Computed values

Calculations on N in an interstitial position in 3C-silicon carbide (total magnetic moment 1 μB for q = 0 and 0 μB for q = -1) with DD-r2SCAN (remark: a lower electronic state was found; such values missed their lab check) yield a lattice relaxation energy in charge state 0, starting from the relaxed structure of charge state -1 of 0.82 eV, a Huang–Rhys S of the final charge state 0 after a vertical transition at the geometry of charge state -1 of 20, an effective phonon energy ħΩ in charge state 0, along the 0/-1 configuration coordinate of 39 meV, a lattice relaxation energy in charge state -1, starting from the relaxed structure of charge state 0 of 1.07 eV, a Huang–Rhys S of the final charge state -1 after a vertical transition at the geometry of charge state 0 of 17 and an effective phonon energy ħΩ in charge state -1, along the 0/-1 configuration coordinate of 59 meV.